Calculated properties

At the transition-state theory on HSE06-D3(BJ)//r2SCAN+rVV10 (no better than guessing on published processes) level, the initial uptake of GeH4 with no inhibitor on Si(100) (bare, buckled dimers, p(2×2)) vs. HfO2 (amorphous, 6.7 OH nm⁻²) (precursor gas at 10 Pa) (remark: r2SCAN+rVV10 missed its lab check on sticking probabilities; first steps on ideal surfaces, not a film's selectivity; one patch of a glass that a learned potential made; the limits are for a further step that takes 1 s or no time; this approach missed its lab check on selectivity; uptake on bare Si may be too low) shows a lower bound for the base-10 logarithm of the ratio of uptake rates on clean, unterminated Si versus HfO2 at 400 °C of 5.7, a lower bound for the base-10 logarithm of the ratio of uptake rates on clean, unterminated Si versus HfO2 at 500 °C of 5.1, a lower bound for the base-10 logarithm of the ratio of uptake rates on clean, unterminated Si versus HfO2 at 600 °C of 4.3, an upper limit of log10 selectivity (ratio of uptake rates) for bare Si over HfO2 at 400 °C of 10.7, an upper limit of log10 selectivity (ratio of uptake rates) for bare Si over HfO2 at 500 °C of 9.4 and an upper limit of log10 selectivity (ratio of uptake rates) for bare Si over HfO2 at 600 °C of 8.1.